compound  symmetry  case  functional  strain energy [meV per atom]  direction-averaged in-plane stress σ$_{ip}$ (positive for tension) [GPa]
VPtNi  Pmmm  -1.5% biaxial strain in the (001) plane  MACE-MPA-0 (machine-learned potential)  8.865  -7.279